compound, case, theory, remark, dTS(Ta–N) of the bond cleaved in the reaction [Å], lower bound on the imaginary frequency of the transition state [cm⁻¹]
"Mo (110), bare", "reaction Ta(NtBu)(NMe2)3 → Ta(NMe2)3* + NtBu* (Ta(NtBu)(NMe2)3 = (tert-butylimido)tris(dimethylamido)tantalum), A = 1.12 nm² per cell", r²SCAN+rVV10, crowded by its periodic images, 2.76, 96
"Ru (0001), bare", "reaction Ta(NtBu)(NMe2)3 → Ta(NMe2)3* + NtBu* (Ta(NtBu)(NMe2)3 = (tert-butylimido)tris(dimethylamido)tantalum), A = 1.01 nm² per cell", r²SCAN+rVV10, crowded by its periodic images, 2.64, 158